Simulation summary

## ordered Ge0.125Si0.875 [#115]
PBEsol results
volume: 20.4 Å3/atom